{"compound": "CrMn₃Te₄", "space_group": "P3̄m1", "system": "(101̄0) face, 3.6 Å thick film", "method": "SevenNet-0 (machine-learned potential)", "remark": "not the ground state", "surface formation energy [J m-2]": 0.41}
{"compound": "NbGe2", "space_group": "P6222", "system": "(0001) surface, 11.4 Å film", "method": "PBE+rVV10L", "remark": "doubtful: it includes the strain energy of another functional's geometry", "surface formation energy [J m-2]": 2.00}
{"compound": "ZrTiSi₂", "space_group": "Pmn2₁", "system": "(100) face, 3.7 Å thick film", "method": "WC", "remark": "doubtful: it includes the strain energy of another functional's geometry", "surface formation energy [J m-2]": 2.10}
{"compound": "GeSiCSn", "space_group": "R3m", "system": "(11-20) surface, 5.6 Å film", "method": "PBEsol", "surface formation energy [J m-2]": 1.23}
{"compound": "Al5P2As3", "space_group": "I-4m2", "system": "(100) surface, 5.9 Å film", "method": "PET-MAD-S 1.6 (machine-learned potential)", "surface formation energy [J m-2]": 0.94}
{"compound": "InScO3", "space_group": "C2/m", "system": "(100) surface, 11.5 Å film", "method": "PBE", "surface formation energy [J m-2]": 0.91}
{"compound": "hcp lutecium", "system": "(112̄0) face, 6.9 Å thick film", "method": "PBEsol", "surface formation energy [J m-2]": 1.24}
{"compound": "B2 ScAg", "space_group": "Pm3̄m", "system": "(110) face, 12.0 Å thick film", "method": "r2SCAN+rVV10", "remark": "doubtful: it includes the strain energy of another functional's geometry", "surface formation energy [J m-2]": 1.43}
{"compound": "Al₆SbAs₅", "space_group": "P31m", "system": "(101̄0) face, 6.1 Å thick film", "method": "PBE", "remark": "doubtful: it includes the strain energy of another functional's geometry", "surface formation energy [J m-2]": 0.69}
{"compound": "MgCuAl2", "space_group": "Cmcm", "system": "(001) surface, 14.1 Å film", "method": "r²SCAN", "surface formation energy [J m-2]": 1.56}
{"compound": "GeSiO₄", "space_group": "P2₁2₁2", "system": "(010) face, 7.0 Å thick film", "method": "PBE", "surface formation energy [J m-2]": 1.20}
{"compound": "PtCuAl₂", "space_group": "P2₁", "system": "(100) face, 4.7 Å thick film", "method": "MACE-MPA-0 (machine-learned potential)", "surface formation energy [J m-2]": 1.05}